First-principles data

## orthorhombic MgSn2S2Se (space group Immm), on the lattice of MgPb2S2Se
r2SCAN meta-GGA results
average nearest-neighbor distance: 2.818 angstrom
avg. NN distance at the Sn site (6 neighbors): 2.981 angstrom

## AlBN2 (space group Cm), +1% biaxial strain in the (100) plane, other dimensions held
r2SCAN+rVV10 results
average nearest-neighbor distance: 1.595 angstrom
minimum first-shell distance around B: 1.505 angstrom
maximum first-shell bond length around boron: 1.523 angstrom

## monoclinic Li2HgSnSeTe3 (space group Cm), +2.4% uniaxial strain along [010], other dimensions held
HSE06 hybrid DFT results
average nearest-neighbor distance: 2.664 angstrom
minimum first-shell distance around Se: 2.558 angstrom
maximum first-shell bond length around selenium: 2.768 angstrom

## rhombohedral Ga2Se2Te (space group R-3m), +1% biaxial strain in the (0001) plane, other dimensions held
r2SCAN+rVV10 results
average nearest-neighbor distance: 2.602 angstrom
minimum first-shell distance around Te: 2.978 angstrom
maximum first-shell bond length around tellurium: 2.978 angstrom

## monoclinic Sn3S4Se2 (space group C2/m), -4.5% uniaxial strain along [010], other dimensions held
r2SCAN+D3(BJ) results
average nearest-neighbor distance: 2.573 angstrom
minimum first-shell distance around Se: 2.641 angstrom
maximum first-shell bond length around selenium: 2.702 angstrom

## monoclinic lutetium tantalate (LuTaO4) (space group P2/c), on the lattice of GaTaO4
r2SCAN meta-GGA results
average nearest-neighbor distance: 1.902 angstrom
avg. NN distance at the Lu site (6 neighbors): 2.165 angstrom

## orthorhombic SnHfSi2O8 (space group Cmm2), on the lattice of SnGeSi2O8
r2SCAN meta-GGA results
average nearest-neighbor distance: 1.787 angstrom
avg. NN distance at the Hf site (6 neighbors): 2.001 angstrom

## hexagonal copper(I) cyanide (CuCN) (space group P6mm), on the lattice of AuCN
HSE06+D3 results
average nearest-neighbor distance: 1.427 angstrom
avg. NN distance at the Cu site (2 neighbors): 1.952 angstrom

## hexagonal Pd2Cu3In (space group P-62m), on the lattice of Au2Cu3In
r2SCAN meta-GGA results
average nearest-neighbor distance: 2.593 angstrom
avg. NN distance at the Pd site (12 neighbors): 2.731 angstrom

## Lu3C2 (space group P-3m1), on the lattice of Y3C2
r2SCAN meta-GGA results
average nearest-neighbor distance: 2.402 angstrom
average Lu-site bond length (first coordination sphere): 2.479 angstrom

## rhombohedral RaBaSe2 (space group R-3m), on the lattice of RaSrSe2
HSE06 hybrid DFT results
average nearest-neighbor distance: 3.259 angstrom
avg. NN distance at the Ba site (6 neighbors): 3.242 angstrom

## monoclinic TlMgInI2Br4 (space group C2), on the lattice of TlCdInI2Br4
r2SCAN meta-GGA results
average nearest-neighbor distance: 2.814 angstrom
avg. NN distance at the Mg site (6 neighbors): 2.788 angstrom